crystal & system & method & remark & Arrhenius Ea of the reaction from the adsorbed state at 400 °C [eV] & log10 of the pre-exponential factor for the reaction from the adsorbed state in s⁻¹ at 400 °C & decadic logarithm of the rate coefficient in s⁻¹ for reaction out of the adsorbed state at 400 °C \\
\hline
a-SiO2 slab with 4.1 surface OH per nm² & reaction O-H* + MoF6 → O-MoF5* + HF at a full inhibitor layer of bis(dimethylamino)dimethylsilane (bound by SiMe2(NMe2)2 + H* → SiC4H12N* + C2H7N; 2.1 per nm²), less one molecule per cell,, 1.45 nm² supercell, gas pressure 10 Pa & transition-state theory on r²SCAN+rVV10 & not checked against measurements; its electronic state is in doubt; one patch of a glass that a learned potential made; the reference layer relaxed to a lower form; the slab has a lower form; with estimated vibrations & 0.85 & 12.0 & 5.6 \\